First-principles data

Crystal  Space group  System  Method  Remark  Result
Ti₄MoN₅  R3̄m  -  PBE  doubtful: it includes the strain energy of another functional's geometry  enthalpy of formation -1.43 eV atom⁻¹
SrAgPO₄  Cmcm  using the CaAgPO₄ cell parameters  PBEsol  -  average nearest-neighbour interatomic distance 1.760 Å; average nearest-neighbor distance at the 6-coordinate Sr site 2.385 Å